Computed values

baddeleyite-type hafnium(IV) oxide, complex formed by an O vacancy defect and a H interstitial defect (Vac_O–H_i), O site with 4 Hf ligands, mean bond length 2.20 Å, net spin moment 1 μB when the charge is 0 and 0 μB when it is -1, metastable geometry at charge 0 | r2SCAN (remark: one charge is never the lowest (negative U); such values missed their lab check) | E_rel (q = 0, from the q = -1 geometry): 1.57 eV
α-cristobalite SiO2(101) with 4.9 NH2 per nm², band of the antisymmetric N-H stretch of weakly hydrogen-bonded NH2 bonded to Hf and Si (one mode per cell) at the reacting site after the step N-H* + HfCl4 → N-HfCl3* + HCl, 1.6 nm² cell | HSE06-D3(BJ) (remark: one of several forms of this termination; the product may have lower forms) | mean bond distance of the stretching bonds: 1.017 Å